Computed values

Au<sub>2</sub>Pd<sub>5</sub>Y (I4/mmm, tetragonal)
functional: r2SCAN meta-GGA
volume: 16.7 Å3/atom

MnCr2F8 (I-42m)
functional: r2SCAN+U
volume: 11.2 Å3/atom

SnRbCsTe<sub>3</sub> (P-1, triclinic)
functional: r2SCAN+rVV10
volume: 44.8 Å3/atom

Cs<sub>3</sub>Na<sub>2</sub>PuCl<sub>9</sub> (P-3m1)
functional: r2SCAN+U
volume: 32.2 Å3/atom